At the r²SCAN+rVV10 on rescaled rev-vdW-DF2 geometries level, Mo_Rh in the outermost atomic layer of Rh(100) (remark: the same calculation in rev-vdW-DF2 missed its lab check on pure metals) shows a substitution energy (Mo taken from solid Mo, Rh returned to solid Rh) of -0.26 eV and a segregation energy (from the like site 3.7 Å deep, negative if this site is favored) of 0.54 eV.
According to r²SCAN+rVV10 on rescaled rev-vdW-DF2 geometries, Sb in place of one Si atom in the top plane of the Si-terminated IrSi(011) surface (axes b < a < c) (remark: the same calculation in rev-vdW-DF2 missed its lab check on pure metals) has a substitution energy (Sb taken from gaseous SbH3 minus 3/2 H2, Si returned to solid Si) of -1.64 eV.
According to RPBE on rescaled rev-vdW-DF2 geometries, the Pd_Si defect 2.5 Å beneath the Ni/Si-terminated (111) surface of NiSi (lattice parameters b < a < c) (remark: the same calculation in rev-vdW-DF2 missed its lab check on pure metals) has a substitution energy (Pd taken from solid Pd, Si returned to solid Si) of 0.96 eV and a segregation energy (from the like site 4.9 Å deep, negative if this site is favored) of -0.25 eV.
According to r²SCAN+rVV10 on rescaled rev-vdW-DF2 geometries, F_Pd in Pd(111) (site depth 4.5 Å) (remark: the same calculation in rev-vdW-DF2 missed its lab check on pure metals) has a substitution energy (F taken from gaseous HF minus ½ H2, Pd returned to solid Pd) of 2.57 eV.
At the RPBE on rescaled rev-vdW-DF2 geometries level, Mo in place of one Co atom 4.1 Å below the Al/Co-terminated CoAl(110) surface (remark: the same calculation in rev-vdW-DF2 missed its lab check on pure metals) shows a substitution energy (Mo taken from solid Mo, Co returned to ferromagnetic solid Co) of 2.20 eV.
According to r²SCAN+rVV10 on rescaled rev-vdW-DF2 geometries, one Sn atom filling a single Ta vacancy 3.3 Å beneath the Si-terminated (10$\bar{1}$2) facet of TaSi$_{2}$ (remark: the same calculation in rev-vdW-DF2 missed its lab check on pure metals; metastable, as a structure with a displaced host atom lies lower) has a substitution energy (Sn taken from solid α-Sn, Ta returned to solid Ta) of 4.64 eV.
At the r²SCAN+rVV10 on rescaled rev-vdW-DF2 geometries level, one substitutional arsenic atom on the titanium sublattice 4.6 Å beneath the Si/Ti-terminated (131) facet of TiSi$_{2}$ in the C54 structure (lattice constants ordered a < b < c) (remark: the same calculation in rev-vdW-DF2 missed its lab check on pure metals) shows a substitution energy (As taken from gaseous AsH3 minus 3/2 H2, Ti returned to solid Ti) of 3.72 eV.
According to BEEF-vdW on rescaled rev-vdW-DF2 geometries, the Co/Si-terminated (110) face of CoSi$_{2}$ with one tungsten atom substituted at a top-layer cobalt site (remark: the same calculation in rev-vdW-DF2 missed its lab check on pure metals) has a substitution energy (W taken from solid W, Co returned to ferromagnetic solid Co) of 1.87 eV.
According to rev-vdW-DF2, the Si-terminated PtSi(011) slab with O substituted at one Si site 3.1 Å below the surface (c > a > b cell setting, O does not stay on the site when relaxed) (remark: this method missed its lab check on pure metals; a whole plane shifted sideways, so it may depend on the slab's size) has a substitution energy (O taken from gaseous H2O minus H2, Si returned to solid Si) of 2.61 eV and a segregation energy (from the like site 5.1 Å deep, negative if this site is favored) of -0.31 eV.
According to BEEF-vdW on rescaled rev-vdW-DF2 geometries, substitutional Ga at the Si site 4.2 Å below the Ru/Si-terminated CsCl-type RuSi(110) surface (remark: the same calculation in rev-vdW-DF2 missed its lab check on pure metals) has a substitution energy (Ga taken from gaseous GaH3 minus 3/2 H2, Si returned to solid Si) of -0.86 eV.
At the RPBE on rescaled rev-vdW-DF2 geometries level, the CoSi(100) slab with one Ru atom substituted at the Co site 0.1 Å below its Co/Si-terminated surface (remark: the same calculation in rev-vdW-DF2 missed its lab check on pure metals; the clean slab may be magnetic) shows a substitution energy (Ru taken from solid Ru, Co returned to ferromagnetic solid Co) of -0.09 eV.
At the rev-vdW-DF2 level, the Al$_{3}$Sc(111) surface (Al/Sc-terminated) containing one Sc_Al defect at a depth of 2.5 Å (remark: this method missed its lab check on pure metals) shows a substitution energy (Sc taken from solid Sc, Al returned to solid Al) of 0.66 eV and a segregation energy (from the like site 4.9 Å deep, negative if this site is favored) of -0.09 eV.
According to RPBE on rescaled rev-vdW-DF2 geometries, Ru in place of one Zr atom 1.1 Å below the Si-terminated ZrSi2(021) surface (axes c < a < b) (remark: the same calculation in rev-vdW-DF2 missed its lab check on pure metals) has a substitution energy (Ru taken from solid Ru, Zr returned to solid Zr) of 1.13 eV and a segregation energy (from the like site 4.6 Å deep, negative if this site is favored) of -1.37 eV.
According to r²SCAN+rVV10 on rescaled rev-vdW-DF2 geometries, one arsenic atom incorporated in MnP-type RhSi at the rhodium lattice site 0.8 Å below the (011) surface terminated by silicon (c > a > b cell setting, As does not stay on the site when relaxed) (remark: the same calculation in rev-vdW-DF2 missed its lab check on pure metals; metastable, as the impurity lies lower away from the site) has a substitution energy (As taken from gaseous AsH3 minus 3/2 H2, Rh returned to solid Rh) of 1.27 eV.
According to rev-vdW-DF2, C_Ru in the outermost atomic layer of Ru(10$\bar{1}$1) (carbon relaxes away from the ideal site) (remark: this method missed its lab check on pure metals) has a substitution energy (C taken from gaseous CH4 minus 2 H2, Ru returned to solid Ru) of 1.94 eV and a segregation energy (from the like site 4.4 Å deep, negative if this site is favored) of -2.61 eV.
At the RPBE on r²SCAN geometries level, Ta at an W site in a-WSi$_{2}$ (site average) (remark: not checked against measurements; a learned potential made the glass) shows a substitution energy (against bulk Ta and bulk W) of -0.40 eV.
At the BEEF-vdW on rescaled rev-vdW-DF2 geometries level, Ru in place of one Nb atom 2.2 Å below the Nb(110) surface (remark: the same calculation in rev-vdW-DF2 missed its lab check on pure metals) shows a substitution energy (Ru taken from solid Ru, Nb returned to solid Nb) of -0.70 eV and a segregation energy (from the like site 4.6 Å deep, negative if this site is favored) of 0.37 eV.
According to r²SCAN+rVV10 on rescaled rev-vdW-DF2 geometries, one O atom replacing one Al atom 4.7 Å under the Al-terminated (001) face of theta-phase CuAl$_{2}$ (oxygen relaxes away from the ideal site) (remark: the same calculation in rev-vdW-DF2 missed its lab check on pure metals) has a substitution energy (O taken from gaseous H2O minus H2, Al returned to solid Al) of -0.57 eV.
According to DFT-r2SCAN, Mo at an Cu site in a-Cu$_{50}$Ta$_{50}$ (site average) (remark: not checked against measurements; a learned potential made the glass; only 2 sites gave a value) has a substitution energy (against bulk Mo and bulk Cu) of 0.42 eV.
At the BEEF-vdW on rescaled rev-vdW-DF2 geometries level, Sn in place of one W atom in the top plane of the W(110) surface (remark: the same calculation in rev-vdW-DF2 missed its lab check on pure metals) shows a substitution energy (Sn taken from solid α-Sn, W returned to solid W) of -1.24 eV and a segregation energy (from the like site 4.4 Å deep, negative if this site is favored) of -3.12 eV.
At the r²SCAN+rVV10 on rescaled rev-vdW-DF2 geometries level, Ti_Ir in the outermost atomic layer of Ir(100) (remark: the same calculation in rev-vdW-DF2 missed its lab check on pure metals; the real surface reconstructs, unlike this one) shows a substitution energy (Ti taken from solid Ti, Ir returned to solid Ir) of -2.44 eV and a segregation energy (from the like site 3.8 Å deep, negative if this site is favored) of 0.14 eV.
At the r²SCAN+rVV10 on rescaled rev-vdW-DF2 geometries level, one W atom filling a single Ti vacancy 4.0 Å beneath the Al-terminated (110) facet of Al$_{3}$Ti (remark: the same calculation in rev-vdW-DF2 missed its lab check on pure metals) shows a substitution energy (W taken from solid W, Ti returned to solid Ti) of 0.68 eV.
According to rev-vdW-DF2, Cu_Ni in δ-Ni$_{2}$Si(100) (Ni-terminated, 0.7 Å below the surface) (lattice parameters b < a < c) (remark: this method missed its lab check on pure metals; the clean slab may be magnetic) has a substitution energy (Cu taken from solid Cu, Ni returned to ferromagnetic solid Ni) of 0.42 eV.
At the rev-vdW-DF2 level, Ir_Mo in MoSi$_{2}$(112) (tetragonal, Si-terminated, site depth 5.0 Å) (remark: this method missed its lab check on pure metals) shows a substitution energy (Ir taken from solid Ir, Mo returned to solid Mo) of 0.45 eV.